According to DFT (PBE), monoclinic WAl4 intermetallic (space group Cm, #8) (+1% uniaxial strain along [001]) has a computed E_gap of 0.00 eV.
According to DFT (r2SCAN), trigonal CMoNTi (space group P3m1, #156) (+0.5% uniaxial strain along [1-100]) has an electronic density of states near the Fermi level (within about 0.2 eV) of 0.343 states/eV per atom.
According to PBE+D3(BJ), Ta2N2PI (space group Pc) has an E_form of -0.56 eV per atom.
According to Stillinger-Weber (force field), CdZnSeTe (space group Pmm2) (-0.8% biaxial strain in the (100) plane) has a lowest zone-centre optic mode frequency (negative when imaginary) of 96.69 1/cm.
At the DFT (PBE) level, a two-dimensional structure of GeS (+1.2% biaxial strain in its plane) shows a harmonic mean of the directional hole effective masses of 0.808 m_0, an energy difference ΔE with respect to the unstrained lattice of 1.564 meV/atom and an average in-plane stress σ2D (+ tensile, − compressive) of 0.498 N/m.
At the GFN1-xTB (tight binding) level, rock-salt AgBr (space group Fm-3m, #225) (+1% biaxial strain in the (111) plane, other dimensions held) (remark: doubtful) shows a harmonic mean of the directional hole effective masses of 0.718 m_0. As measured, unstrained AgBr (Fm-3m) has a hole mass of 0.79 m_e (single crystal, polaron mass; one of two values from band anisotropy, cyclotron resonance).
At the DFT-LDA level, trigonal ordered SnS1.5Se0.5 (space group P3m1, #156) (+2% biaxial strain in the (0001) plane, other dimensions held) shows a computed E_gap of 0.74 eV.
At the DFT-LDA level, B8 FeO (space group P63/mmc) (+1.5% uniaxial strain along [11-20]) shows a net magnetization of 0.00 μB/atom.
According to PBE+D4, Ga2PSb (space group P-4m2) (+1% biaxial strain in the (001) plane) has a mean atomic volume of 24.4 A^3/atom.
According to RPBE, cubic lithium germanide (Li3Ge) (space group Fm-3m, #225) has a Fermi velocity averaged over the Fermi surface of 7.417 10⁵ m/s.
According to LAK, orthorhombic potassium bismuth niobium oxide (K2BiNbO6) (space group Pmm2, #25) (remark: doubtful: it includes the strain energy of another functional's geometry) has an E_form of -2.00 eV per atom.
According to PBE+U, CuNiNbO4 (space group P4122) has a net magnetization of 0.29 μB/atom.